Simulation summary

formula, symmetry, method, remark, result
Rh4InSn6, I-42m, DFT-PBEsol, -, elastic constant C33 200.7 GPa; elastic constant C44 58.70 GPa; Poisson's ratio (Hill average) 0.323; longitudinal speed of sound in a polycrystal 4.440 km/s; transverse speed of sound in a polycrystal 2.271 km/s; elastic Debye temperature 275.7 K
Y2O2BrI, P4mm, DFT (LDA), -, elastic constant C33 29.47 GPa; elastic constant C44 15.51 GPa; Poisson's ratio (Hill average) 0.217
ZrCoZn, P-62m, DFT-PBEsol, -, elastic constant C33 166.9 GPa; elastic constant C44 75.58 GPa; Poisson's ratio (Hill average) 0.380; longitudinal speed of sound in a polycrystal 5.066 km/s; transverse speed of sound in a polycrystal 2.229 km/s; elastic Debye temperature 304.8 K
W2RuNi2Si4, P3m1, DFT-PBEsol, -, elastic constant C33 293.8 GPa; elastic constant C44 74.34 GPa; Poisson's ratio (Hill average) 0.340; longitudinal speed of sound in a polycrystal 5.738 km/s; transverse speed of sound in a polycrystal 2.826 km/s; elastic Debye temperature 386.6 K
Ge3SeTe2, P3m1, DFT-PBEsol, -, elastic constant C33 59.66 GPa; elastic constant C44 41.13 GPa; Poisson's ratio (Hill average) 0.214; longitudinal speed of sound in a polycrystal 3.850 km/s; transverse speed of sound in a polycrystal 2.321 km/s; elastic Debye temperature 263.0 K
Hf2VN3, P-3m1, DFT-PBEsol, doubtful, elastic constant C33 461.9 GPa; elastic constant C44 212.6 GPa; Poisson's ratio (Hill average) 0.253; longitudinal speed of sound in a polycrystal 6.559 km/s; transverse speed of sound in a polycrystal 3.770 km/s; elastic Debye temperature 570.0 K
Ga4B2As3Sb3, P3m1, SG4, -, elastic constant C33 151.1 GPa; elastic constant C44 32.02 GPa; Poisson's ratio (Hill average) 0.303; Vickers hardness (empirical estimate) 4.558 GPa
NbIr3, P6_3/mmc, DFT-r2SCAN, -, elastic constant C33 679.5 GPa; elastic constant C44 173.1 GPa; Poisson's ratio (Hill average) 0.252; longitudinal speed of sound in a polycrystal 5.684 km/s; transverse speed of sound in a polycrystal 3.272 km/s; elastic Debye temperature 440.3 K